Computed values

skutterudite NdRu4Sb12 / r2SCAN meta-GGA / colour CIELAB (L*) 76 / colour CIELAB (a*) -1 / colour CIELAB (b*) -4 / colour CIELAB (C*) 4